Computed values

compound  space group  functional  predicted lowest Ce³⁺ 4f → 5d excitation energy [eV]
BaLaGa3O7  Cmm2  r²SCAN+U ΔSCF, scaled to measurement  3.58